Crystal & Symmetry & System & Functional & Result \\
\hline
(110)-oriented AlVO$_{4}$ surface & Cmcm & slab thickness = 9.1 Å & DFT (PBEsol) & E$_{surf}$ 1.4 J/m2 \\
MgSc$_{2}$Sn$_{2}$ & P4/mbm & - & DFT-LDA & near-Fermi-level density of states (DOS, window half-width ≈ 0.2 eV) 0.429 states/eV per atom \\
LiMn3S4F2 & P-3m1 & - & rVV10 & near-Fermi-level density of states (DOS, window half-width ≈ 0.4 eV) 0.356 states/eV per atom; spin polarization P close to the Fermi level 53.10 %; highest spin moment of any atom 4.011 μB \\
Mg$_{5}$Ni & P-62m & - & DFT (PBEsol) & near-Fermi-level density of states (DOS, window half-width ≈ 0.4 eV) 0.437 states/eV per atom \\